DFT results

BH₂F(ads) → BHF(ads) + H(ads) on the Mo(110) surface was studied in rev-vdW-DF2 (remark: this method missed its lab check), where its ETS − EIS, with the adsorbed reactant as initial state equals 0.03 eV and its apparent activation energy relative to the gas-phase reactant equals -2.02 eV. the CCCCC* ⟶ CCC* + C2* dissociation on the mixed Ru/Si-terminated (110) facet of RuSi (CsCl type) was studied in optB88-vdW//rev-vdW-DF2 (remark: the same calculation in rev-vdW-DF2 missed its lab check; the surface itself rearranges), where its ETS − EIS, with the adsorbed reactant as initial state equals 1.38 eV. the reaction HCOO* → CO2* + H* on Ru(10-15) was studied in optB88-vdW//rev-vdW-DF2 (remark: the same calculation in rev-vdW-DF2 missed its lab check), where its ETS − EIS, with the adsorbed reactant as initial state equals 1.22 eV. Within RPBE//rev-vdW-DF2, the reaction HF* → F* + H* on Ni/Si-terminated NiSi(010) (axes b < a < c) (remark: the saddle is mainly another motion than the bond's breaking) is found to have an ETS − EIS, with the adsorbed reactant as initial state of 0.12 eV and an apparent activation energy relative to the gas-phase reactant of 0.12 eV.